r2SCAN+rVV10 gives an isolated slab with 2 metal-atom layers built from bulk P42/nmc Hf0.5Zr0.5O2 in the (001) orientation (2 O replaced (2 F for each) per 26 Å² surface cell per side, layer-by-layer Hf/Zr ordering, indices of the 3.6 × 3.6 × 5.2 Å bulk cell) (remark: not checked against measurements; the film left that phase as it relaxed, and what it became depends on the search) a mean nearest-neighbor cation–anion distance in cation layer 1 from the surface (two-face average) of 2.095 Å. r2SCAN+rVV10 gives an isolated slab with 8 metal-atom layers built from bulk P42/nmc HfO2 in the (100) orientation (-3% biaxially strained bare slab, indexed to a 3.6 × 3.6 × 5.2 Å cell) (remark: not checked against measurements; the film left that phase as it relaxed, and what it became depends on the search) a mean nearest-neighbor cation–anion distance in cation layer 1 from the surface (two-face average) of 2.080 Å, a mean nearest-neighbor cation–anion distance in cation layer 2 from the surface (two-face average) of 2.116 Å, a mean nearest-neighbor cation–anion distance in cation layer 3 from the surface (two-face average) of 2.122 Å and a mean nearest-neighbor cation–anion distance in cation layer 4 from the surface (two-face average) of 2.119 Å.